Computed values

[GGA-PBEsol] Br5 Hf1 I1 Rb2 (space group I4mm), +1.5% shear strain between [110] and [001]: theoretical min. direct gap = 2.608 eV
[r²SCAN+SOC] Al4 As4 Ga1 N1 (space group Imm2), at 6 GPa: theoretical min. direct gap = 0.268 eV
[HSE] SrCaCdAsSb (space group Cmc21), +1% uniaxial strain along [100]: theoretical min. direct gap = 1.207 eV, E(ε) − E(0) = 0.699 meV/atom, longitudinal stress in uniaxial tension (+) or compression (−) = 0.755 GPa
[DFT-LDA] Cl5 H2 In1 (space group P1): theoretical min. direct gap = 3.144 eV
[HSEsol] As2 Ba1 Cd1 Sr1 (space group Cmc21): theoretical min. direct gap = 1.212 eV
[GW (G0W0@HSE06)] zinc-blende MgSe, +2.25% biaxial strain in the (111) plane, other dimensions held: theoretical min. direct gap = 4.329 eV [measured: unstrained MgSe (zincblende, F-43m): band gap 4.0 eV]
[r²SCAN+rVV10] B1 Na1 O2 (space group C2/c): theoretical min. direct gap = 5.603 eV
[HSE] Cs1 S3 Si1 (space group P-1): theoretical min. direct gap = 3.517 eV
[evGW0@r²SCAN] Al3 In1 P3 Sb1 (space group Pmm2): theoretical min. direct gap = 1.765 eV
[r²SCAN+SOC] Cd1 S1 Se2 Te1 Zn3 (space group P1), +1.6% uniaxial strain along [001], other dimensions held: theoretical min. direct gap = 1.324 eV
[HSE] KAuC2 (space group P4/mmm): theoretical min. direct gap = 3.023 eV
[HSE06+D3(BJ)] C2H3AgClN (space group P21/m): theoretical min. direct gap = 4.515 eV